With LAK, we obtain for C40 tantalum disilicide (space group P6222, No. 180) (r2SCAN structure) a specific Sharvin conductance, (0001) plane of 0.340 ×10¹⁵ S/m², a specific Sharvin conductance, (10-10) plane of 0.366 ×10¹⁵ S/m², a specific Sharvin conductance, (11-20) plane of 0.385 ×10¹⁵ S/m² and a specific Sharvin conductance, (10-11) plane of 0.391 ×10¹⁵ S/m². With HISS, we obtain for V_O with 2 added H near the a-Al2O3/a-InGaZnO4 interface (2.4 Å into the amorphous InGaZnO4 from interface 1) (remark: one site in one model; not checked against measurements) an E_bind(2 H) referenced to free atoms, positive for binding, at E_F = E_C of a-InGaZnO4 of 5.61 eV. Calculations on the gas-phase dissociation SiH(OEt)3 → SiH(OEt)2 + OEt with r²SCAN-D4//ωB97X-D3(BJ) (remark: not checked against measurements; a structure keeps a stray imaginary mode) yield a bond dissociation energy (BDE) at 0 K of 4.84 eV. Calculations on solid Sc(acac)3 (molecular crystal, space group Pbca, 8 formula units per primitive cell, hypothetical packing copied from the V analogue) with r²SCAN+rVV10//rev-vdW-DF2 (remark: the same calculation in rev-vdW-DF2 missed its lab check on differences between like compounds; melting and decomposition are ignored; a very soft mode may overstate the entropy and pressure) yield a common logarithm of the equilibrium vapor pressure in Pa at 25 °C of -5.0, a common logarithm of the equilibrium vapor pressure in Pa at 75 °C of -1.4, a common logarithm of the equilibrium vapor pressure in Pa at 125 °C of 1.3, a common logarithm of the equilibrium vapor pressure in Pa at 175 °C of 3.4 and a temperature for a sublimation pressure of 1 Torr of 417 K.